amorphous InGaZnO4 with a low mass density of 5.24 g cm⁻³, Ga atom (bonded to 4 O; 2.06 Å from the defect) at an O vacancy holding one H (charge +1; as H on metal; the missing O was bonded to 2 Ga and 1 Zn; nearest metals Ga at 1.8 Å, Ga at 2.1 Å, Zn at 2.7 Å, In at 3.6 Å and In at 3.9 Å) / r2SCAN (remark: not checked against measurements; a learned potential made the glass; without the cell's charged background, about 0.2 eV higher per unit of positive charge; with the core hole its sign may differ) / initial-state ΔBE(Ga 1s) vs. the Ga mean in the defect-free film: 0.79 eV / defect-induced initial-state shift in the Ga 1s binding energy of the same atom: 0.49 eV
Ga2O3 in the amorphous phase, Ga atom (bonded to 5 O; 3.68 Å from the defect) at an O vacancy (charge 0; the missing O was bonded to 3 Ga; nearest metals Ga at 1.5 Å, Ga at 1.6 Å, Ga at 2.5 Å, Ga at 3.3 Å and Ga at 3.3 Å) / r2SCAN (remark: not checked against measurements; a learned potential made the glass; with the core hole its sign may differ) / initial-state ΔBE(Ga 1s) vs. the Ga mean in the defect-free film: 0.21 eV / defect-induced initial-state shift in the Ga 1s binding energy of the same atom: 0.07 eV